{"compound": "VRh2Ni", "space_group": "P4/mmm", "method": "SevenNet-l3i5 (machine-learned potential)", "remark": "without LO-TO splitting", "highest zone-center phonon [cm⁻¹]": 242}
{"compound": "SrPb5Te6", "space_group": "C2/m", "system": "+4.5% biaxial strain in the (010) plane, other dimensions held", "method": "GGA-PBEsol", "remark": "without LO-TO splitting", "highest zone-center phonon [cm⁻¹]": 106}
{"compound": "ZnGa2SeSTe2", "space_group": "#1", "system": "biaxial ε∥ = -3%, (100) plane", "method": "r²SCAN", "remark": "without LO-TO splitting", "highest zone-center phonon [cm⁻¹]": 334}
{"compound": "AlB2-type TiB2", "system": "-0.75% strain applied along the [11-20] axis", "method": "HSE", "remark": "without LO-TO splitting", "highest zone-center phonon [cm⁻¹]": 944}
{"compound": "CuIn2AsSe2", "space_group": "#119", "system": "biaxial ε∥ = -3%, (001) plane", "method": "MACE-MPA-0 (machine-learned potential)", "remark": "without LO-TO splitting", "highest zone-center phonon [cm⁻¹]": 223}
{"compound": "GaAl3N2As2", "space_group": "Cm", "method": "GGA-PBEsol", "remark": "without LO-TO splitting", "highest zone-center phonon [cm⁻¹]": 545}
{"compound": "Mg3HgS4", "space_group": "#215", "method": "r²SCAN", "remark": "without LO-TO splitting", "highest zone-center phonon [cm⁻¹]": 345}
{"compound": "RbHgInBr6", "space_group": "P312", "method": "r²SCAN+D3(BJ)-ATM", "remark": "without LO-TO splitting", "highest zone-center phonon [cm⁻¹]": 183}
{"compound": "AlRhF6", "space_group": "R-3", "system": "+3% uniaxial strain along [1-100]", "method": "r²SCAN", "remark": "without LO-TO splitting", "highest zone-center phonon [cm⁻¹]": 660}
{"compound": "FeNbF6", "space_group": "Fm-3m", "method": "r²SCAN", "remark": "doubtful: the run may have ended in a false, metastable or unconverged electronic or spin state; without LO-TO splitting", "highest zone-center phonon [cm⁻¹]": 872}
{"compound": "Mg2CdZnTe4", "space_group": "#8", "system": "-0.75% strain applied along the [010] axis", "method": "r²SCAN", "remark": "without LO-TO splitting", "highest zone-center phonon [cm⁻¹]": 268}
{"compound": "Ba2AuCu", "space_group": "#160", "system": "-1.2% strain applied along the [1-100] axis", "method": "GGA-PBEsol", "remark": "without LO-TO splitting", "highest zone-center phonon [cm⁻¹]": 153}
{"compound": "Sr4Sb2O", "space_group": "#107", "system": "biaxial ε∥ = -1.2%, (001) plane", "method": "r²SCAN", "remark": "without LO-TO splitting", "highest zone-center phonon [cm⁻¹]": 313}
{"compound": "La2Al2O2Se3S", "space_group": "#26", "method": "r²SCAN", "remark": "without LO-TO splitting", "highest zone-center phonon [cm⁻¹]": 809}
{"compound": "Zr2RuGe", "space_group": "#11", "method": "HSE", "remark": "without LO-TO splitting", "highest zone-center phonon [cm⁻¹]": 241}
{"compound": "Ba2MgS2I2", "space_group": "#139", "method": "BLYP+D3(BJ)", "remark": "without LO-TO splitting", "highest zone-center phonon [cm⁻¹]": 374}